At the WC level, As4 Be1 Ge2 Zn1 (space group I-4) (uniaxial strain ∥ [110]: +1%) shows a theoretical band-gap energy of 0.47 eV.
At the r2SCAN+D3(BJ) level, H4 Na4 S3 Te1 (space group Cm) shows a conduction-band effective mass of 0.27 mₑ.